[LDA against the same mixture relaxed again] Ir2Zn3Sn5 (C2/c), compare: mixture: E(compound) − E(competing-phase mixture) in DFT-LDA = -19 meV/atom
[r2SCAN+U] NaNiVF7 (Imma): calculated density = 3.15 g/cm^3
[r2SCAN] Ag₂InAlO₄ (silver indium aluminum oxide) (Pnnm): mean atomic volume = 12.7 Å3/atom
[r2SCAN] Na₂Ba₁₂Ni₇O₂₇ (sodium barium nickel oxide) (P321): calculated density = 6.10 g/cm^3, signed distance to the hull of all other phases (positive above) = 10 meV/atom, cohesive energy of the solid = 4.91 eV/atom, density of states at the Fermi energy = 0.36 per eV per atom
[r2SCAN] Ac₂Fe₂GeSi₃ (Amm2): mean atomic volume = 20.7 Å3/atom
[HSE06] NiScRhO₅ (nickel scandium rhodium oxide) (P2₁/c) (remark: the magnetic order is undecided): site magnetic moment (max.) = 0.93 Bohr magnetons, magnetization = 0.30 T
[r2SCAN] CaTiC (calcium titanium carbide) (P4/nmm): ΔE_f = -0.61 eV/atom
[r2SCAN+rVV10] intermetallic Zr₂Pb (I4/mmm): ΔE_f = -0.31 eV/atom
[r2SCAN+rVV10] Mn2Te2Se (P63/mmc): mean atomic volume = 23.7 Å3/atom
[r2SCAN+rVV10] Ni₂HfZrS₆ (nickel hafnium zirconium sulfide) (P3m1): mean atomic volume = 19.0 Å3/atom
[PBEsol+DMFT at 600 K with a fixed double counting, paramagnetic] VFe (I4/mcm), double counting: fixed, bands: pbesol, kelvin: 600: PM-state E_gap (DMFT) = 0.0 eV, DFT+DMFT mass enhancement factor = 1.63, Sommerfeld parameter γ per f.u. in dynamical mean-field theory (DMFT) = 13.0 mJ/(mol K²), maximum persistent local magnetic moment along one axis in the paramagnetic state (DMFT) = 1.10 Bohr magnetons, largest instantaneous local magnetic moment along one axis from DMFT = 2.06 Bohr magnetons
[r2SCAN+U] CoPdZrO6 (P21/c): site magnetic moment (max.) = 0.83 Bohr magnetons, magnetization = 0.00 T, E(lowest non-FM order) − E(FM) = -3 meV per magnetic atom
[r2SCAN] NaHf2O3(BO3) (P21/c): calculated smallest direct gap = 4.21 eV
[r2SCAN+rVV10] OP (P1̄): compression modulus = 33 GPa
[HSE06] MnGaAlS₄ (manganese gallium aluminum sulfide) (P3m1): calculated VBM–CBM gap = 1.87 eV
[r2SCAN+rVV10] La₂FeS₄ (lanthanum iron sulfide) (P1̄): site magnetic moment (max.) = 3.28 Bohr magnetons, magnetization = 0.00 T, E(lowest non-FM order) − E(FM) = -169 meV per magnetic atom
[PBEsol] Co3Cu5 (P4/mmm): mean atomic volume = 11.0 Å3/atom
[r2SCAN] intermetallic Ni₉Rh₄In₃ (P4̄3m), (221) facet: surface formation energy = 1.77 J m⁻²
[r2SCAN+U+rVV10] TeSO6 (P-1): magnetic moment per atom = 0.00 μB per atom
[r2SCAN+rVV10] Mg4InPSe4 (Pmc21): magnetic moment per atom = 0.00 μB per atom
[r2SCAN] CaAgSe2 (C2/m): calculated VBM–CBM gap = 0.83 eV
[r2SCAN] MgTiWO₆ (magnesium titanium tungsten oxide) (P3), (112̄0) facet: surface formation energy = 0.94 J m⁻²
[r2SCAN+D4] orthorhombic CoTe₂ (Pnnm), (010) facet: work function = 4.64 eV
[r2SCAN+rVV10] HgNiSe2 (P21/c): calculated density = 8.35 g/cm^3, signed distance to the hull of all other phases (positive above) = 96 meV/atom, cohesive energy of the solid = 3.00 eV/atom, density of states at the Fermi energy = 0.05 per eV per atom
[r2SCAN+rVV10] AsNbO₃ (P1̄): calculated density = 5.03 g/cm^3, signed distance to the hull of all other phases (positive above) = 40 meV/atom, density of states at the Fermi energy = 0.00 per eV per atom
[r2SCAN+rVV10] Ag₂O₅SbSc (P3): mean atomic volume = 13.4 Å3/atom
[r2SCAN] intermetallic LuOsPd (Pnma): magnetic moment per atom = 0.00 μB per atom
[r2SCAN+rVV10] BiSb₂Se₅ (C2/m): calculated density = 6.30 g/cm^3, signed distance to the hull of all other phases (positive above) = 29 meV/atom, cohesive energy of the solid = 2.99 eV/atom
[a study of an altermagnet's splitting in HSE06 (with r2SCAN+rVV10's k-mesh correction)] Mn₂FeBr₆ (manganese iron bromide) (Pnnm) (remark: from a coarse k-mesh): average altermagnetic spin splitting (HSE06) = 0.050 eV
[r2SCAN] Ba₄SnC₃ (barium tin carbide) (C2/m): shear modulus of elasticity = 12 GPa, Young modulus = 33 GPa
[r2SCAN+rVV10] Ge₃S₅ (C2/c): mean atomic volume = 27.8 Å3/atom
[HSEsol] Cs₂Sb₄Te₉Zn₂ (C2/m) (remark: the crystal is unstable): negative of the reaction energy for O₂ uptake = 5.48 eV per molecule